{"compound": "Y2Si2Se7", "space_group": "C2/m", "method": "DFT (r2SCAN)", "Se-site bond distance averaged over the first neighbor shell [Å]": 2.266}
{"compound": "Y3Ag4InSe8", "space_group": "C2/m", "method": "DFT (PBEsol)", "Se-site bond distance averaged over the first neighbor shell [Å]": 2.431}
{"compound": "Mg2BeSe3", "space_group": "Cc", "method": "hybrid DFT (HSE06)", "Se-site bond distance averaged over the first neighbor shell [Å]": 2.266}
{"compound": "RbCsI2Se6", "space_group": "Pm", "method": "hybrid DFT (HSE06)", "Se-site bond distance averaged over the first neighbor shell [Å]": 2.237}
{"compound": "N2Se3O", "space_group": "Cc", "method": "r2SCAN+D3(BJ)", "Se-site bond distance averaged over the first neighbor shell [Å]": 1.743}
{"compound": "Ti2Bi5Se12", "space_group": "C2/m", "method": "DFT (r2SCAN)", "Se-site bond distance averaged over the first neighbor shell [Å]": 2.796}
{"compound": "Sc2Se3", "space_group": "C2/m", "method": "hybrid DFT (HSE06)", "Se-site bond distance averaged over the first neighbor shell [Å]": 2.718}
{"compound": "HgBiOSe", "space_group": "C2", "method": "DFT (r2SCAN)", "Se-site bond distance averaged over the first neighbor shell [Å]": 2.535}
{"compound": "Mg2Nb2Se7", "space_group": "C2/m", "method": "hybrid DFT (HSE06)", "Se-site bond distance averaged over the first neighbor shell [Å]": 2.619}
{"compound": "Na2LiSe3", "space_group": "Cm", "method": "DFT (r2SCAN)", "Se-site bond distance averaged over the first neighbor shell [Å]": 2.441}
{"compound": "Bi2OSe2", "space_group": "C2/m", "method": "r2SCAN+D3(BJ)", "Se-site bond distance averaged over the first neighbor shell [Å]": 2.804}
{"compound": "LaHSe2", "space_group": "P2_1/m", "method": "DFT (r2SCAN)", "Se-site bond distance averaged over the first neighbor shell [Å]": 2.704}